Crystal & Case & Method & Remark & Result \\
\hline
hydroxylated α-cristobalite SiO2(101) (single silanols, 4.9 OH/nm²) & band of the torsion of OH bonded to Si (the higher in wavenumber of 2 such; one mode per cell) at the reacting site after the step O-H* + SiPh(OMe)3 → O-SiPh(OMe)2* + MeOH, 1.6 nm² cell & r²SCAN+rVV10 & not checked against measurements; the product may have lower forms & surface-normal component of the infrared intensity per cell 0.8 km/mol \\
clean AlN(10-10) & band of the N-H stretch of weakly hydrogen-bonded NH2 bonded to Al and N (one mode per cell) at the reacting site after the step N2H4(g) → N2H3* + H* (at two bonded surface atoms (bare Al and bare N)), 1.2 nm² cell & DFT (PBEsol) & not checked against measurements; the product may have lower forms; rough, from few k-points & integrated IR absorption intensity per cell, summed over both in-plane polarisations 390 km/mol \\
bare Si(001)-2×1 & band of the bend of SiH bonded to three Si (2 modes per cell) at the reacting site after the step SiH3Cl(g) → SiH2Cl* + H* (at the two atoms of one dimer (bare Si and bare Si)), 2.4 nm² cell & DFT (PBEsol) & not checked against measurements; the product may have lower forms; rough, from few k-points & integrated IR absorption intensity per cell, summed over both in-plane polarisations 520 km/mol \\
β-Si3N4(0001) with 6.0 NH2 and 6.0 NH per nm² & band of the antisymmetric N-H stretch of weakly hydrogen-bonded NH2 bonded to Si (4 modes per cell) at the reacting site before the step N-H* + Hf(MeCp)2Me(OMe) → N-Hf(MeCp)2(OMe)* + CH4, 1.5 nm² cell & rev-vdW-DF2 & not checked against measurements & surface-normal component of the infrared intensity per cell 15 km/mol \\
(110)-oriented germanium with hydrogen surface termination outside the reaction site & band of the antisymmetric Si-H stretch of SiH3 bonded to Ge (one mode per cell) at the reacting site before the step SiH3* → SiH* + H2(g) (at two bonded surface atoms (Ge-SiH3 and Ge-H)), 1.4 nm² cell & r²SCAN+rVV10 & not checked against measurements; this method's intensities are noisy on Si and Ge, and weak ones by twofold or more & surface-normal component of the infrared intensity per cell 0.0 km/mol \\
hydroxylated α-Al2O3(0001), with 15.3 bridging OH per nm² & band of the bend of OH bonded to two Al (the highest in wavenumber of 3 such; 8 modes per cell) at the reacting site before the step O-H* + HfI4 → O-HfI3* + HI, 1.4 nm² cell & r²SCAN+rVV10 & not checked against measurements & surface-normal component of the infrared intensity per cell 67 km/mol \\
hydroxylated m-HfO2(-111) with 2.3 terminal and 2.3 bridging OH groups per nm² & band of the bend of OH bonded to two Hf (the higher in wavenumber of 2 such; one mode per cell) at the reacting site before the step O-H* + SiMe3Cl → O-SiMe3* + HCl, 1.3 nm² cell & DFT (PBEsol) & not checked against measurements & surface-normal component of the infrared intensity per cell 0.0 km/mol \\
hydrogen-covered (100) face of Si0.5Ge0.5 (2×1 phase, one H bound to each dimer atom) & band of the Si-H stretch of SiH bonded to three Ge (one mode per cell) at the reacting site before the step Si-H* + SiMe3(NMe2) → Si-SiMe3* + HNMe2, 1.2 nm² cell & r²SCAN+rVV10 & not checked against measurements; this method's intensities are noisy on Si and Ge, and weak ones by twofold or more; one random arrangement of the alloy & surface-normal component of the infrared intensity per cell 20 km/mol \\